compound  system  method  remark  initial-state O 1s core-level binding energy shift relative to the O average in the defect-free film [eV]  initial-state O 1s core-level binding energy shift relative to the same atom in the defect-free structure [eV]
a-InGaZnO4 cooled at a rate of 3 × 10¹² K/s  O atom (bonded to 1 In, 1 Ga and 2 Zn; 3.73 Å from the defect) at an O vacancy holding two H (charge +2; as one H on metal and a hydroxyl; the missing O was bonded to 2 In and 1 Zn; nearest metals In at 2.1 Å, Zn at 2.1 Å, In at 2.2 Å, Ga at 2.9 Å and Zn at 3.4 Å)  r2SCAN meta-GGA  not checked against measurements; a learned potential made the glass; without the cell's charged background, about 0.2 eV higher per unit of positive charge; with the core hole its sign may differ  0.19  0.06